First-principles data

Calculations on Ti2WMoS2Se6 [Pmm2] with rVV10 yield a formation energy of -0.78 eV/atom.
Calculations on Mg2CuAgSb2 [P-4m2] with DFT-PBEsol yield a density of states within about 0.4 eV of the Fermi level of 0.141 states/eV per atom, a shear modulus (Hill average) of 29.20 GPa, a Young's modulus (Hill average) of 77.00 GPa, a highest zone-centre vibration of the computed cell of 224.0 cm⁻¹, an energy of mixing from MgAgSb and MgCuSb in the F-43m structure of 4.829 meV/atom and a Poisson's ratio (Hill average) of 0.318.
With BLYP, we obtain for RhPtZnCd [Pmmm] (remark: doubtful) a mean Fermi velocity of 5.298 10⁵ m/s.
With SevenNet-0 (machine-learned potential), we obtain for Y2Ni2Te [P-6m2] (under biaxial strain of -2% in the (0001) plane) (remark: without LO-TO splitting) a highest zone-center phonon of 210 cm-1.
Calculations on Co2NiAl [P4/mmm] with hybrid DFT (HSE06) yield a volume of 11.7 Å³/atom.
With hybrid DFT (HSE06), we obtain for Ti2ZnN MAX phase (under biaxial strain of +2% in the (0001) plane) a density of states within about 0.2 eV of the Fermi level of 0.323 states/eV per atom, an energy relative to the unstrained cell of 12.62 meV/atom and a mean in-plane stress, positive in tension of 7.521 GPa.
Calculations on YAlCO [P63mc] with DFT (r2SCAN) yield a formation energy of -1.88 eV/atom.
Calculations on Sc2ZnGeN4 [I-4] with DFT-PBEsol yield a static dielectric constant of 12.3.
Calculations on TlMgGaCl6 [P312] with hybrid DFT (HSE06) (remark: without LO-TO splitting) yield a highest zone-center phonon of 303 cm-1.
With DFT (LDA), we obtain for WMo2Se2Te4 [P-6m2] a volume of 23.2 Å³/atom.
With DFT (r2SCAN), we obtain for MgPb3SnTe5 [R3m] (remark: without LO-TO splitting) a highest zone-center phonon of 199 cm-1.
With SevenNet-l3i5+D3(BJ) (machine-learned potential), we obtain for chloromagnesite (anhydrous magnesium chloride) (shear strain of +1.8% between the [1-100] and [11-20] directions) an energy relative to the unstrained cell of 0.608 meV/atom and a shear stress of 0.493 GPa.
Calculations on InGa3As2P2 [Amm2] with r²SCAN+D4 yield a formation energy of -0.42 eV/atom.
Calculations on Be5STe4 [R3m] with DFT (r2SCAN) yield an electron effective mass of 0.39 m_e.
With GW (G₀W₀@r²SCAN), we obtain for RbAuC2 [P4/mmm] a calculated band gap of 3.68 eV.
Calculations on Zn2GeSiN4 [I-4] with r²SCAN+D3(BJ)-ATM yield a formation energy of -0.68 eV/atom.
With HSE12s, we obtain for BiAg2GaS4 [I-4] a lowest optical phonon at the zone centre (negative if imaginary) of 31.10 cm⁻¹.
Calculations on ZrTiAg [I4mm] (uniaxial [100] strain of +2%, laterally clamped) with hybrid DFT (HSE06) yield a lowest optical phonon at the zone centre (negative if imaginary) of 119.0 cm⁻¹.
Calculations on Mn3Pb [P63/mmc] with DFT (r2SCAN) yield a lowest optical phonon at the zone centre (negative if imaginary) of 68.53 cm⁻¹.
Calculations on In2Ga3N3As2 [R3m] with DFT-PBEsol yield a volume of 17.2 Å³/atom.
Calculations on zirconium diphosphide (ZrP2) [P6/mmm] (constrained to the ZrGa2 lattice) with hybrid DFT (HSE06) yield a density of states within about 0.2 eV of the Fermi level of 0.460 states/eV per atom and a mean Fermi velocity of 8.691 10⁵ m/s.
With DFT-PBEsol, we obtain for Ba2Ac2O4IBr [Amm2] (remark: doubtful) a hole mass (harmonic mean over directions) of 1.752 m_e.
With HSE12s, we obtain for Sn3S2Se4 [P-3m1] (on the lattice of Zr3S2Se4) a calculated band gap of 1.24 eV.
With PET-OMAD-S (machine-learned potential), we obtain for Mg2HfTiAg8 [Immm] a transverse speed of sound in a polycrystal of 1.914 km/s and an elastic Debye temperature of 248.6 K.